Calculated properties

Calculations on an O atom (bonded to 2 In and 1 Ga; 3.09 Å from the defect) at an O vacancy (charge 0; the missing O was bonded to 1 In, 1 Ga and 2 Zn; nearest metals Ga at 1.6 Å, Zn at 1.8 Å, In at 2.2 Å, Zn at 2.6 Å and Ga at 3.5 Å) in a-InGaZnO4 (low density, 5.53 g/cc) with HSE06 on r²SCAN geometries (remark: such values missed their lab check; a learned potential made the glass) yield a ¹⁷O quadrupole coupling constant (C_Q) of 3.58 MHz. With DFT-r2SCAN, we obtain for vanadium (V, which isn't a vacancy) on Si's site in α-quartz SiO2 [P3221] (net spin 1 μB at charge 0 and 2 μB at charge -1) (remark: such values missed their lab check) a structural relaxation energy of the q = 0 state from the atomic positions of the q = -1 state of 1.19 eV, a S_HR in charge state 0, from the geometry of charge state -1 of 21, an effective phonon energy ħΩ in charge state 0, along the 0/-1 configuration coordinate of 46 meV, a structural relaxation energy of the q = -1 state from the atomic positions of the q = 0 state of 1.22 eV, a S_HR in charge state -1, from the geometry of charge state 0 of 23 and an effective phonon energy ħΩ in charge state -1, along the 0/-1 configuration coordinate of 43 meV. Calculations on the reaction MoO2Br2 → MoO2Br* + Br* (opening one of the surface's Si-Si bonds) on silicon (100) surface, 2×1 dimer reconstruction, with one hydrogen atom on each dimer atom (1.18 nm² supercell, gas pressure 10 Pa) with transition-state theory on r²SCAN+rVV10 (remark: this method missed its lab check on sticking probabilities; a lower path may exist; the product can fall back, so it assumes a further step that takes 1 s; with estimated vibrations) yield a log₁₀ of the net reaction rate per surface site (s⁻¹) at 150 °C, side reactions ignored of -18.2, a log₁₀ of the net reaction rate per surface site (s⁻¹) at 250 °C, side reactions ignored of -16.5, a log₁₀ of the net reaction rate per surface site (s⁻¹) at 350 °C, side reactions ignored of -16.0 and a log₁₀ of the net reaction rate per surface site (s⁻¹) at 450 °C, side reactions ignored of -15.7. Calculations on the reaction O-H* + Hf(NEtMe)4 → O-Hf(NEtMe)3* + HNEtMe (Hf(NEtMe)4 = tetrakis(ethylmethylamido)hafnium) at a full inhibitor layer of aniline (bound by aniline + OH* → C6H6N* + H2O; 4.2 per nm²), less one molecule per cell, on amorphous HfO2 with 6.7 OH per nm² (1.19 nm² cell) with r²SCAN+rVV10 (remark: not checked against measurements; a surface atom is drawn up, over an unknown barrier; an unconfirmed saddle; one patch of a glass that a learned potential made) yield an energy of the transition state with respect to the separated reactants of 0.30 eV and a transition-state destabilization by the inhibitor (positive if raised), inhibited minus uninhibited surface at their respective best sites of 2.46 eV. With RPBE ΔSCF on r²SCAN+rVV10 geometries, we obtain for an F atom (bonded to Ru of the surface; F-surface Ru 2.10 Å) of reacted ClF3 (split into ClF2 (on Ru) and F (on Ru)) on H/Ru(0001) (1 ML, fcc hollow) (0.99 nm⁻² coverage) (remark: its lab check passed, but had no case like this; other products may be lower) a F 1s binding energy (referenced to the Fermi level, calibrated to one measured line) of 682.54 eV.